We ran PBEsol (partly with r2SCAN force constants) + T-matrix and Boltzmann transport on Sn on Si's site in β-Si3N4 (P63/m) (neutral, 1e20 defects/cm³) (remark: the same calculation in r2SCAN missed its lab check; this method makes the pure crystal's conductivity far too high) and found that its average phonon-defect scattering rate at 2 THz is 4.9 ns⁻¹, its average phonon-defect scattering rate at 3 THz is 100 ns⁻¹, its average phonon-defect scattering rate at 4 THz is 430 ns⁻¹, its average phonon-defect scattering rate at 6 THz is 130 ns⁻¹, its average phonon-defect scattering rate at 8 THz is 140 ns⁻¹ and its average phonon-defect scattering rate at 12 THz is 110 ns⁻¹.